Calculated properties

At the DFT-PBEsol level, a neutral Na vacancy (site 2 of 2) in PbCdNa₂O₄ [P2/m, monoclinic] (pure-element reservoirs, 32-atom supercell) shows a defect formation enthalpy ΔHf of 3.60 eV.

According to TM, a neutral La-on-Mg antisite defect (next to 4 La, 4 Mg and 6 Zn) in Zn₃La₂Mg₃ [R3m, rhombohedral] (pure-element reservoirs, 32-atom supercell) (remark: doubtful: it includes the strain energy of another functional's geometry) has a defect formation enthalpy ΔHf of 0.96 eV.

At the DFT-PBEsol level, a neutral Cu interstitial defect in Ga₅InP₆ [P4̄m2, tetragonal] (pure-element reservoirs, 24-atom supercell) shows a defect formation enthalpy ΔHf of 1.89 eV.

According to r2SCAN+SOC, a neutral Ti-on-In antisite defect in InWTi₂ [P4/mmm, tetragonal] (pure-element reservoirs, 32-atom supercell) has a defect formation enthalpy ΔHf of 1.22 eV.

At the DFT-r2SCAN level, a neutral Au vacancy (next to 8 Au, 2 Hf and 4 Zr) in HfZrAu2 [P4mm] (32-atom cell, from the pure elements) shows a defect formation enthalpy ΔHf of 1.99 eV.

At the DFT-PBEsol level, a neutral Si vacancy in NbTi₂Si₂ [P4/mbm, tetragonal] (pure-element reservoirs, 30-atom supercell) shows a defect formation enthalpy ΔHf of 3.69 eV.

According to DFT-r2SCAN, a neutral Ba vacancy (5-fold site) in Ba₂OFAt [C2/m, monoclinic] (pure-element reservoirs, 30-atom supercell) (remark: doubtful: it includes the strain energy of another functional's geometry) has a defect formation enthalpy ΔHf of 8.42 eV.

At the MACE-MPA-0 (machine-learned potential) level, a neutral Li interstitial defect in ZrSrGeO₅ [C2/c, monoclinic] (pure-element reservoirs, 32-atom supercell) shows a defect formation enthalpy ΔHf of -0.84 eV.

At the DFT-HSE06 level, a neutral C vacancy in LiBC₂O₄F₂ [Cmcm, orthorhombic] (pure-element reservoirs, 40-atom supercell) shows a defect formation enthalpy ΔHf of 2.55 eV.

According to DFT-PBEsol, a neutral S vacancy (site 2 of 3) in a sheet of ZnPS3 (30-atom cell, from the pure elements) has a defect formation enthalpy ΔHf of 1.30 eV.

At the DFT-r2SCAN level, a neutral Mg vacancy (next to 2 S and 2 Se) in Pb₃Mg₃S₄Se₂ [C2, monoclinic] (pure-element reservoirs, 36-atom supercell) shows a defect formation enthalpy ΔHf of 3.98 eV.

At the MS0 level, a neutral As-on-Se antisite in La4As3Se [P2/c] (32-atom cell, from the pure elements) (remark: doubtful: it includes the strain energy of another functional's geometry) shows a defect formation enthalpy ΔHf of 1.09 eV.

According to DFT-HSE06, a neutral Pd vacancy in InAuPdY [F4̄3m, cubic] (pure-element reservoirs, 32-atom supercell) (remark: doubtful: it includes the strain energy of another functional's geometry) has a defect formation enthalpy ΔHf of 1.23 eV.

At the SevenNet-l3i5 (machine-learned potential) level, a neutral Cs vacancy in Cs2IrF6 [Fm-3m] (36-atom cell, from the pure elements) shows a defect formation enthalpy ΔHf of 4.21 eV.

According to DFT-PBEsol, a neutral Mg vacancy (5-fold site) in CuMg₂TeO₆ [P1, triclinic] (pure-element reservoirs, 30-atom supercell) (remark: doubtful) has a defect formation enthalpy ΔHf of 7.64 eV.

At the WC level, a neutral Pt vacancy (next to 4 Fe, 6 Ni and 2 Pt) in Ni₃Pt₃Fe₂ [F222, orthorhombic] (pure-element reservoirs, 32-atom supercell) (remark: doubtful: it includes the strain energy of another functional's geometry) shows a defect formation enthalpy ΔHf of 2.68 eV.

According to DFT-HSE06, a neutral Mg-on-Au antisite defect in AuMgKSe₂ [P2/c, monoclinic] (pure-element reservoirs, 30-atom supercell) (remark: doubtful: it includes the strain energy of another functional's geometry) has a defect formation enthalpy ΔHf of -0.07 eV.

According to r2SCAN+SOC, a neutral Zn vacancy (next to 4 Se) in Zn₃MgSSe₃ [P3m1, trigonal] (pure-element reservoirs, 32-atom supercell) (remark: doubtful: it includes the strain energy of another functional's geometry) has a defect formation enthalpy ΔHf of 3.82 eV.

According to DFT-HSE06, a neutral Al-on-N antisite defect (site 2 of 2) in AlZr₄N₃ [P6₃/mmc, hexagonal] (pure-element reservoirs, 48-atom supercell) (remark: doubtful: it includes the strain energy of another functional's geometry) has a defect formation enthalpy ΔHf of 6.81 eV.

At the PET-OMat-S (machine-learned potential) level, a neutral Sn-on-Mg antisite defect (8-fold site) in Sn₂CoMg₆ [P6̄2m, hexagonal] (pure-element reservoirs, 27-atom supercell) (remark: doubtful: a label or description may not fit the structure that was computed) shows a defect formation enthalpy ΔHf of -0.26 eV.

At the DFT-PBEsol level, a neutral Cu vacancy in BaCuGa3 [I4mm] (25-atom cell, from the pure elements) shows a defect formation enthalpy ΔHf of 0.87 eV.

At the WC level, a neutral native Cs interstitial in CsC₂O₂ [C2/m, monoclinic] (pure-element reservoirs, 40-atom supercell) (remark: doubtful: it includes the strain energy of another functional's geometry) shows a defect formation enthalpy ΔHf of 0.54 eV.

According to PET-OMat-S (machine-learned potential), a neutral Fe vacancy in FeMnLaSi₂ [I4̄m2, tetragonal] (pure-element reservoirs, 25-atom supercell) has a defect formation enthalpy ΔHf of 1.84 eV.

According to DFT-HSE06, a neutral Rb-on-Cs antisite defect in GaRbCs₂F₆ [Fm3̄m, cubic] (pure-element reservoirs, 40-atom supercell) (remark: doubtful: it includes the strain energy of another functional's geometry) has a defect formation enthalpy ΔHf of 0.12 eV.

According to DFT-PBEsol, a neutral Sn vacancy in Pt9AlSn2 [P4/mmm] (24-atom cell, from the pure elements) has a defect formation enthalpy ΔHf of 2.98 eV.

According to DFT-PBEsol, a neutral Y-on-Sc antisite defect (site 2 of 2) in Al₂Sc₃YN₆ [P2/m, monoclinic] (pure-element reservoirs, 24-atom supercell) (remark: doubtful: a reported test of magnetic order or of stability may not show what is said of it) has a defect formation enthalpy ΔHf of 0.66 eV.

At the DFT-PBEsol level, a neutral native Sn interstitial in Sn₃CuAu₂ [P312, trigonal] (pure-element reservoirs, 36-atom supercell) shows a defect formation enthalpy ΔHf of 0.93 eV.

At the PET-MAD-S 1.6 (machine-learned potential) level, a neutral Zr vacancy (next to 1 Bi and 11 Zr) in BiZr₈ [I4/mmm, tetragonal] (27-atom supercell, Zr-rich conditions) shows a defect formation enthalpy ΔHf of 1.99 eV.

At the PET-OMat-S (machine-learned potential) level, a neutral Se vacancy (site 1 of 4) in Cd₃SSe₂ [P3m1, trigonal] (pure-element reservoirs, 36-atom supercell) shows a defect formation enthalpy ΔHf of 2.75 eV.

According to SCAN+rVV10, a neutral B-on-As antisite defect in AlB₂PAs₂ [Imm2, orthorhombic] (pure-element reservoirs, 30-atom supercell) (remark: doubtful: it includes the strain energy of another functional's geometry) has a defect formation enthalpy ΔHf of 2.97 eV.

According to r2SCAN+rVV10, a neutral Ni-on-Ti antisite defect (next to 5 Ge) in Ni₃NbTi₄Ge₄ [Pm, monoclinic] (pure-element reservoirs, 24-atom supercell) has a defect formation enthalpy ΔHf of 1.79 eV.

At the DFT-PBEsol level, a neutral Cu vacancy in CuY₂Se [R3̄m, rhombohedral] (pure-element reservoirs, 28-atom supercell) shows a defect formation enthalpy ΔHf of 0.36 eV.